Computed values

[r2SCAN] CuAl2-type Zr2Ni, (310) surface, non-spin-polarized: surface energy = 1.90 J/m2
[r2SCAN] Sr2ZnO3 in C2/c, (100) surface: surface energy = 0.89 J/m2
[r2SCAN+rVV10] BaIrIn2 in Cmcm, (112) surface: surface energy = 0.94 J/m2
[r2SCAN+rVV10] zircon (ZrSiO4): bulk modulus = 232 GPa; vs experiment: bulk modulus 227 GPa (zircon, single crystal, 298 K, assumed K' of 6.5; data considered anomalous, high-pressure X-ray diffraction)